| Compound | Case | Functional | Remark | A_iso(¹H) [MHz] | ¹H anisotropic hyperfine constant b (A∥ = a + 2b) [MHz] | Local spin population from Voronoi analysis [electrons] |
|---|---|---|---|---|---|---|
| c-BN | Be substitutional on B adjacent to an interstitial H atom (Be_B–H_i), charge -1, spin 1/2, about C3v symmetry, nucleus: H with 1 Be at 1.49 Å and 3 B at 1.62 Å, part of the defect and with the most spin | PBEsol on HSE06 geometries | this charge is never the stable one | 1074 | 1.06 | 0.411 |